Calculated properties

According to r²SCAN+rVV10, NbSeF2 (space group #123) has a density of 4.23 g/cm³, an energy above competing phases of 268 meV/atom, a cohesive energy of 4.98 eV/atom and a states at Fermi level of 0.37 per eV per atom.
At the r2SCAN level, the (210) surface of full-Heusler Fe2NbAl (space group Fm-3m) (no spin) shows a surface energy of 3.38 J/m².
At the r2SCAN level, tetragonal tungsten bronze Nb5Ba3O15 shows a density of 5.82 g/cm³, an energy above competing phases of 1 meV/atom, a cohesive energy of 6.64 eV/atom and a states at Fermi level of 0.11 per eV per atom.
According to r2SCAN, Zn5Ta3Ba (space group #183) (remark: the magnetic order is undecided) has a magnetic moment of 0.01 μB per atom.
At the PBEsol level, the (001) surface of Zr2PbO2 (space group #139) shows a surface energy of 1.24 J/m².
At the r2SCAN level, NiCrSi2 (space group #11) shows a largest atomic moment of 1.81 μB, a magnetisation of 0.00 T, a size of the spin polarisation at Fermi level of 0.00 % and a lead of parallel spins over the best other order of -67 meV per magnetic atom.
At the r2SCAN level, Ti7B10C2 (space group #187) shows a formation energy of -1.08 eV per atom.
At the r2SCAN level, Cu2RhTi2Ge2Si2 (space group #19) (no spin) shows a volume of 14.3 Å³ per atom.
At the r2SCAN level, Ti6O (space group #162) shows a density of 4.72 g/cm³, an energy above competing phases of 12 meV/atom, a cohesive energy of 5.30 eV/atom and a states at Fermi level of 0.62 per eV per atom.
According to r2SCAN, MnScN2 (space group Pmmn) has a formation energy of -1.33 eV per atom.
At the r2SCAN level, Mn3FeIr2 (space group Imma) shows a magnetic moment of 0.00 μB per atom.
According to r²SCAN+rVV10, the (100) surface of CdCs6Br6Cl2 (space group #225) has a surface energy of 0.15 J/m².
At the r2SCAN level, ordered LaMn2Ge0.5Si0.5C (space group #38) shows a density of 6.26 g/cm³, an energy above competing phases of 54 meV/atom, a cohesive energy of 4.85 eV/atom and a states at Fermi level of 0.45 per eV per atom.
According to r²SCAN+rVV10, ordered GaSb0.5As1.5 (space group #156) has a volume of 23.5 Å³ per atom.
According to r2SCAN, Cs5Ge2TeS6 (space group #2) has a magnetic moment of 0.00 μB per atom.
At the r²SCAN+rVV10 level, BiSc2Se5 (space group C2/m) shows a formation energy of -1.33 eV per atom.
At the r²SCAN+rVV10 level, AuAgO2H2 (space group #1) shows a formation energy of -0.59 eV per atom.
According to r2SCAN, Ca3GeS5 (space group Cmc21) has a volume of 22.8 Å³ per atom.
According to r2SCAN, Ni2CuSi2 (space group C2/m) has a magnetic moment of 0.00 μB per atom.
According to r2SCAN, the (011) surface of HfPtCu (space group Cmcm) has a work function of 3.82 eV.
According to r2SCAN, TaFeO4 (space group #29) has a formation energy of -2.49 eV per atom.
At the r2SCAN level, CsMnSe2 (space group I-42d) shows a largest atomic moment of 3.84 μB, a magnetisation of 0.36 T, a size of the spin polarisation at Fermi level of 100 % and a lead of parallel spins over the best other order of 20.2 meV per magnetic atom.
According to r²SCAN+rVV10, Ga2Cu3P4 (space group #115) (no spin) has a density of 4.88 g/cm³, a cohesive energy of 3.83 eV/atom and a states at Fermi level of 0.295 per eV per atom.
At the PBEsol+DMFT at 600 K with a fixed double counting level, NbMnP (space group Pnma) (double counting: fixed, bands: pbesol, kelvin: 600) shows a magnetic ions' share of the states at the poorer edge of the gap by DMFT, taken as 0 if there is no gap or a wide band sets it of 0.00 %.